Computed values

When P lattice diffusion in face-centred cubic Cu is calculated with GGA-PBEsol (remark: the same calculation in r2SCAN missed its lab check), the energy of the substitutional P above the most stable state of P there is 0.00 eV, the energy of the pair of substitutional P and a vacancy on Cu sites above the most stable state of P there is 1.01 eV and the energy of the P interstitial or interstitialcy above the most stable state of P there is 2.41 eV.